DFT results

Task: estimate the r2SCANh result for Zn8Ga16Ge7N32Po (I-42m).
Answer: computed electronic band gap 1.55 eV

Task: estimate the r2SCAN meta-GGA result for NaAg7Cr8Zr8S32 (Fmm2).
Answer: density 4.22 g/cm³, E_compound − E_competing phases 15 meV atom⁻¹ and E_coh per atom 4.59 eV per atom